DFT results

Ni2GeSi in P4/nmm; mBEEF; volume per atom 12.0 Å³/atom
PbTa2O6 in P-31m; GGA-PBEsol; volume per atom 14.4 Å³/atom